{"formula": "Pt(MeCp)Me3 adsorbed on bare GaN(10-10)", "case": "coverage 1.01 per nm², reacted: split into PtC8H13 (on Ga and N) and CH3 (on Ga), 4 Pt-C bonds opened", "xc": "r2SCAN+rVV10", "remark": "not checked against measurements; other products may be lower", "reactive adsorption energy from the gas (negative if exothermic) [eV]": -2.64}
{"formula": "Zr(NMe2)4 adsorbed on fluorinated rutile SnO2(110), with 4.7 terminal F and 4.7 bridging F per nm²", "case": "coverage 0.78 per nm², reacted: its Zr on 2 F, rearranged, and in the adsorbate 1 N-N bond formed", "xc": "r2SCAN+rVV10", "remark": "not checked against measurements; electrons probably enter the slab's conduction band, so it's sensitive to the cell and method; depends on the slab's thickness; other products may be lower", "reactive adsorption energy from the gas (negative if exothermic) [eV]": -3.43}
{"formula": "AlMe2(OiPr) adsorbed on bare monoclinic HfO2(001)", "case": "coverage 0.95 per nm², reacted: split into AlC4H10O (on Hf and O) and CH3 (on Hf), 1 Al-C bond opened", "xc": "RPBE-D3//r2SCAN+rVV10", "remark": "not checked against measurements; counts from the monomer, though the vapour can be largely dimers; the surface is metastable, as it has a lower form; other products may be lower", "reactive adsorption energy from the gas (negative if exothermic) [eV]": -3.55}
{"formula": "Cl2 adsorbed on bare Si0.5Ge0.5(100), with buckled dimers (p(2×2))", "case": "coverage 0.82 per nm², reacted: split into 2 × Cl (on Si), 1 Cl-Cl bond opened", "xc": "RPBE-D3//r2SCAN+rVV10", "remark": "the same calculation in r2SCAN+rVV10 missed its lab check; one random arrangement of the alloy", "reactive adsorption energy from the gas (negative if exothermic) [eV]": -4.63}
{"formula": "AlMe2(OiPr) adsorbed on Si(111), with one Cl on each top Si atom", "case": "coverage 0.87 per nm², reacted: split into AlC4H10OCl (with Cl from the surface, unbound) and CH3 (on Si), 1 Al-C bond opened", "xc": "ωB97M-V//r2SCAN+rVV10", "remark": "not checked against measurements; counts from the monomer, though the vapour can be largely dimers; other products may be lower", "reactive adsorption energy from the gas (negative if exothermic) [eV]": -1.57}
{"formula": "XeF2 on bare C-type (bixbyite) Y2O3(111)", "case": "coverage 0.52 per nm², reacted: split into Xe (on Y) and 2 × F (on Y), 2 Xe-F bonds opened", "xc": "HSE06-D3//r2SCAN+rVV10", "remark": "not checked against measurements; other products may be lower", "reactive adsorption energy from the gas (negative if exothermic) [eV]": -3.59}
{"formula": "SiHCl3 adsorbed on the clean β-Si3N4(0001) surface", "case": "coverage 0.67 per nm², reacted: split into SiHCl2 (on N and Si) and Cl (on Si), 1 Si-Cl bond opened", "xc": "RPBE-D3//r2SCAN+rVV10", "remark": "not checked against measurements; the surface is metastable, as it has a lower form; other products may be lower", "reactive adsorption energy from the gas (negative if exothermic) [eV]": -3.45}
{"formula": "ZnEt2 adsorbed on bare rutile GeO2(110)", "case": "coverage 0.93 per nm², reacted: split into ZnC2H5 (on O) and C2H5 (on Ge), 1 Zn-C bond opened", "xc": "ωB97M-V//r2SCAN+rVV10", "remark": "not checked against measurements; depends on the slab's thickness; other products may be lower", "reactive adsorption energy from the gas (negative if exothermic) [eV]": -2.96}
{"formula": "WF6 adsorbed on bare WC(0001), ending in W", "case": "coverage 1.14 per nm², reacted: split into WF4 (on W) and 2 × F (on W), 2 W-F bonds opened", "xc": "rev-vdW-DF2", "remark": "the same calculation in r2SCAN+rVV10 missed its lab check; other products may be lower", "reactive adsorption energy from the gas (negative if exothermic) [eV]": -2.97}
{"formula": "CF2 on InP(100) (2×2) with P dimers each bearing a single H", "case": "coverage 0.72 per nm², reacted: its C on 2 P, inserted into a surface bond, and in the surface 1 P-P bond opened", "xc": "HSE06-D3//r2SCAN+rVV10", "remark": "not checked against measurements; other products may be lower", "reactive adsorption energy from the gas (negative if exothermic) [eV]": -2.21}
{"formula": "CF3 adsorbed on hydroxylated anatase TiO2(001), with 4.7 terminal OH per nm²", "case": "coverage 0.78 per nm², reacted: split into COF2 (with O from the surface, unbound) and F (on Ti), 1 C-F bond opened", "xc": "r2SCAN+rVV10", "remark": "not checked against measurements; electrons probably enter the slab's conduction band, so it's sensitive to the cell and method; the real surface's reconstruction is left out; other products may be lower", "reactive adsorption energy from the gas (negative if exothermic) [eV]": -2.27}
{"formula": "trimethylchlorosilane (TMCS) on a bare (100)-oriented TiC substrate", "case": "coverage 0.82 per nm², reacted: split into SiC3H9 (on C) and Cl (on Ti), 1 Si-Cl bond opened", "xc": "vdW-DF2", "remark": "the same calculation in r2SCAN+rVV10 missed its lab check; other products may be lower", "reactive adsorption energy from the gas (negative if exothermic) [eV]": -1.34}